Computed values

| compound | symmetry | system | theory | remark | calculated band gap [eV] |
|---|---|---|---|---|---|
| SnSi3O8 | P3 | - | DFT-HSE06 | - | 5.15 |
| rhombohedral copper magnesium selenide (CuMgSe2) | #160 | - | PBE+SOC | - | 0.00 |
| rhombohedral indium niobium sulfide (InNbS4) | #166 | - | WC | - | 0.00 |
| monoclinic In2GaPAs2 | #8 | (001)-plane biaxial strain: +2% | HSE06+D4 | doubtful: the step to a band edge, which was taken from another method's bands, may not hold here | 0.64 |
| InCuO | P4322 | - | HSE03 | doubtful: the step to a band edge, which was taken from another method's bands, may not hold here | 0.00 |
| monoclinic Ge2Bi2Te5 | #8 | - | DFT (LDA) | - | 0.25 |
| GeSi2O6 | C222 | +3% uniaxial strain along [001], other dimensions held | DFT-PBEsol | - | 4.33 |
| cubic ordered SrZr0.5Ti0.5O3 | #225 | - | PBEsol0 | - | 4.70 |
| monoclinic calcium tin fluoride (CaSnF4) | #4 | - | DFT-PBE | - | 3.79 |
| Hf2TiS3Se3 | - | sheet, on the lattice of Hf2ZrS3Se3 | DFT-PBEsol | - | 0.34 |
| In3GaTe2Se2 | F222 | - | mBJ | - | 0.31 |
| monoclinic In3SbSe3Te3 | #6 | same cell size and shape as Bi3SbSe3Te3 | r2SCAN+rVV10 | - | 0.17 |